a collision-limit estimate on CCSD(T)//PBE0-D3(BJ) gives the gas-phase reaction Ge2H6 → GeH3 + GeH3 (remark: not checked against measurements) a log10(k∞,max/s⁻¹) at 200 °C of -14.5, a log10(k∞,max/s⁻¹) at 300 °C of -8.9 and a log10(k∞,max/s⁻¹) at 400 °C of -5.0.
a collision-limit estimate on ωB97M-V//PBE0-D3(BJ) predicts that the gas-phase reaction Zr(SiH3)Cl3 → ZrCl3 + SiH3 (remark: not checked against measurements) has a log10(k∞,max/s⁻¹) at 200 °C of -7.1, a log10(k∞,max/s⁻¹) at 300 °C of -2.8 and a log10(k∞,max/s⁻¹) at 400 °C of 0.3.
a collision-limit estimate on r2SCAN-D4//PBE0-D3(BJ) gives the gas-phase reaction Hf(NMe2)2 → Hf(NMe2) + NMe2 (remark: not checked against measurements) a log10(k∞,max/s⁻¹) at 200 °C of -22.1, a log10(k∞,max/s⁻¹) at 300 °C of -14.9 and a log10(k∞,max/s⁻¹) at 400 °C of -9.8.
a collision-limit estimate on r2SCAN-D4//PBE0-D3(BJ) gives the gas-phase reaction SnMeF3 → SnMeF2 + F (remark: not checked against measurements) a log10(k∞,max/s⁻¹) at 200 °C of -34.0, a log10(k∞,max/s⁻¹) at 300 °C of -25.0 and a log10(k∞,max/s⁻¹) at 400 °C of -18.6.